initially bare ZrN(100), after adsorbing 19.1 O per nm², 0.84 nm² cell by r2SCAN+rVV10 (remark: a rebuilt layer, which a real surface needn't reach; the slab may be too thin) → number of broken back bonds per cell 47